{"compound": "monoclinic Ag₃P₁₁", "space_group": "#8", "method": "DFT (PBEsol)", "optical transition energy (median) [eV]": 3.532}
{"compound": "cubic MgSr₃O", "space_group": "#221", "method": "vdW-DF2", "remark": "without LO-TO splitting", "highest Γ-point phonon frequency [1/cm]": 191}
{"compound": "trigonal Al₅Ga₃N₇P", "space_group": "#156", "method": "PET-OMat-S (machine-learned potential)", "cell volume per atom [Å3/atom]": 11.9}
{"compound": "tetragonal Al₂AuCuS₄", "space_group": "#82", "system": "P = 2 GPa", "method": "r2SCAN meta-GGA", "computed minimum direct energy gap [eV]": 1.834}
{"compound": "trigonal Co₂Fe₃", "space_group": "#164", "system": "-4.5% biaxial strain in (0001), no Poisson relaxation", "method": "PBEsol+DMFT", "maximum dynamically screened moment of a d shell in the paramagnetic state [μ_B]": 2.080, "maximum short-time (τ = 0) d-shell moment [μ_B]": 2.466}
{"compound": "monoclinic Al₂Mn₇O₆", "space_group": "#12", "method": "PET-OMat-S (machine-learned potential)", "bulk modulus B_0 [GPa]": 56}
{"compound": "tetragonal Ni₅Pt₂Fe₂Mn", "space_group": "#99", "method": "vdW-DF2", "remark": "doubtful: it includes the strain energy of another functional's geometry", "ΔE_f [eV per atom]": 0.04}
{"compound": "monoclinic NiTi₂As", "space_group": "#11", "method": "r2SCAN meta-GGA", "mass per unit volume [g/cc]": 6.402, "average nearest-neighbor distance [Å]": 2.449, "length of lattice vector a [Å]": 5.000, "lattice parameter b [Å]": 3.567, "lattice parameter c [Å]": 7.094, "β angle of the conventional unit cell [degrees]": 109.9}
{"compound": "C10H10Au2Cl2N2Se2", "space_group": "P-1", "method": "r2SCAN+D3(BJ)", "cell volume per atom [Å3/atom]": 13.5}
{"compound": "tetragonal Ir₄MnCe₂As₃", "space_group": "#115", "method": "r2SCAN meta-GGA", "remark": "not the ground state; doubtful: the cell isn't fully relaxed", "magnetic moment per atom [μB/atom]": 0.56}
{"compound": "cubic NiNb₇", "space_group": "#229", "system": "at the lattice parameters of V₇Ni", "method": "PET-OMat-S (machine-learned potential)", "isotropic aggregate V_P [km s⁻¹]": 7.872, "S-wave velocity of the polycrystalline material [km s⁻¹]": 3.360, "θ_D from the mean sound velocity [K]": 480.1}
{"compound": "Sc4Ir2Zn", "space_group": "R-3m", "method": "vdW-DF-C09", "DOS within ~0.2 eV of E_F [states/eV per atom]": 0.714}
{"compound": "Li3Mg", "space_group": "Fm-3m", "method": "DFT (PBEsol)", "second-order elastic constant C44 [GPa]": 15.70, "VRH Poisson's ratio": 0.343}
{"compound": "MnPt2Al4", "space_group": "R-3m", "method": "SevenNet-0 (machine-learned potential)", "lowest ω_opt(Γ) (< 0 if imaginary) [1/cm]": 72.61}
{"compound": "trigonal Zn₈SSe₇", "space_group": "#156", "method": "PET-OMat-S (machine-learned potential)", "ΔE_f [eV per atom]": -0.72}
{"compound": "rhombohedral SnZn₂GeO₆", "space_group": "#146", "method": "DFT-LDA", "hole conductivity effective mass (directional harmonic mean) [m₀]": 2.690}
{"compound": "monoclinic PbNiLi₂O₄", "space_group": "#10", "method": "CHGNet 0.3.0 (machine-learned potential)", "bulk modulus B_0 [GPa]": 82}
{"compound": "cubic GaNiCoTa", "space_group": "#216", "method": "BLYP", "cell volume per atom [Å3/atom]": 13.8}
{"compound": "tetragonal Cu₂AlYO₂Se₂", "space_group": "#99", "method": "MACE-MPA-0 (machine-learned potential)", "cell volume per atom [Å3/atom]": 16.4}
{"compound": "rhombohedral BiInCd₂O₆", "space_group": "#146", "method": "HSE06 hybrid DFT", "computed minimum direct energy gap [eV]": 1.405}
{"compound": "Cu5Co7", "space_group": "P3m1", "method": "DFT-LDA", "remark": "doubtful: it includes the strain energy of another functional's geometry", "ΔE_f [eV per atom]": 0.11}
{"compound": "BaNiO3", "space_group": "P63mc", "system": "+1% biaxial strain in the (10-10) plane", "method": "HSE06 hybrid DFT", "computed minimum direct energy gap [eV]": 3.144}
{"compound": "orthorhombic GaCu₆Sb", "space_group": "#25", "method": "PBEsol+D3", "remark": "doubtful: it includes the strain energy of another functional's geometry", "ΔE_f [eV per atom]": -0.04}
{"compound": "rhombohedral Cr₃N₂", "space_group": "#167", "method": "DFT (PBEsol)", "bulk modulus B_0 [GPa]": 332}
{"compound": "tetragonal Co₂YSi₂", "space_group": "#139", "system": "P = 5 GPa", "method": "AM05", "DOS within ~0.2 eV of E_F [states/eV per atom]": 0.550}
{"compound": "tetragonal SnAuPd₂", "space_group": "#123", "method": "r2SCAN meta-GGA", "mass per unit volume [g/cc]": 12.97, "average nearest-neighbor distance [Å]": 2.812, "length of lattice vector a [Å]": 4.033, "lattice parameter c [Å]": 8.321, "mean bond length between the Au site and its 12 nearest neighbours [Å]": 2.925}
{"compound": "trigonal Ge₃S₄Te₂", "space_group": "#156", "system": "under biaxial strain of +1% in the (0001) plane", "method": "r2SCAN+D3(BJ)", "remark": "doubtful", "mean in-plane stress σ_∥ (positive = tensile) [GPa]": 1.494}
{"compound": "Ni3Cu2Ga", "space_group": "Cmmm", "method": "MACE-MPA-0 (machine-learned potential)", "bulk modulus B_0 [GPa]": 160}
{"compound": "FeIr4", "space_group": "C2/m", "system": "-2% biaxial strain in the (001) plane", "method": "DFT (PBEsol)", "magnetic moment per atom [μB/atom]": 0.00}
{"compound": "Cs2AgCuBr6", "space_group": "I4/mmm", "system": "+2% biaxial strain in the (001) plane", "method": "MN12-SX", "computed bandgap [eV]": 0.55}
{"compound": "monoclinic TeAsI", "space_group": "#6", "system": "ordered, space group Pm, 67% unlike pairs", "method": "HSE06+D3", "computed bandgap [eV]": 1.10}
{"compound": "rhombohedral Sb₂Te₃", "space_group": "#166", "system": "+2.25% [1-100]/[0001] shear strain", "method": "r2SCAN+D3(BJ)", "E_strain [meV atom⁻¹]": 0.988, "stress in shear [GPa]": 0.404}